Calculated properties

* Sr$_2$BN$_2$I (space group #187): HSE06 computed band gap 3.63 eV
* Si$_2$BON$_3$ (space group #155): AFQMC on cohesion (with the RPA's size correction) cohesive energy by AFQMC 6.34 eV per atom, share of the cohesive energy that comes from correlation 31 %
* GaAlO$_3$ (space group #148): PBE density 5.11 g/cm³, energy above competing phases 20 meV/atom, cohesive energy 5.47 eV/atom
* LiFeF$_3$ (space group #9): r2SCAN+U density 3.72 g/cm³, energy above competing phases 29 meV/atom
* Gd$_3$CSe$_2$F (space group #194): PBE density 7.64 g/cm³, energy above competing phases 89 meV/atom, cohesive energy 5.44 eV/atom
* Sr$_2$Bi (space group #139): r2SCAN+rVV10 energy of formation -0.95 eV/atom
* H$_4$P$_2$O$_3$Cl$_2$ (space group #1): r2SCAN+D3 net moment 0.00 μB/atom
* HfTi$_2$Ni$_9$ (space group #160): PBE density 9.11 g/cm³, energy above competing phases 15 meV/atom, cohesive energy 5.47 eV/atom, states at Fermi level 0.30 per eV per atom
* LiOsO$_3$ (space group #155): r²SCAN energy of formation -1.47 eV/atom
* CsMnF$_4$ (space group #85): r²SCAN density 4.37 g/cm³, energy above competing phases -9 meV/atom, cohesive energy 4.25 eV/atom
* Y$_3$Bi$_5$Se$_5$S$_7$ (space group #6): r2SCAN+rVV10 net moment 0.00 μB/atom
* MnFeAs (space group #189): r²SCAN largest atomic moment 3.43 μB, magnetisation 1.42 T, size of the spin polarisation at Fermi level 49 %, lead of parallel spins over the best other order 27 meV per magnetic atom; vs lab value: MnFeAs (tetragonal, P4/nmm): ordered moment = 3.6 μB (for Mn, 290 K)
* LiGdTi$_2$O$_6$ (space group #31): r2SCAN+U density 5.39 g/cm³, energy above competing phases 37 meV/atom
* Cs$_4$RbGdSe$_4$ (space group #59): PBE largest atomic moment 6.93 μB, magnetisation 0.16 T, lead of parallel spins over the best other order 0.0 meV per magnetic atom
* Li$_2$CuAs (space group #216): r²SCAN volume 13.1 Å³/atom
* SrLu$_2$TiO$_6$ (space group #4): r²SCAN computed band gap 3.56 eV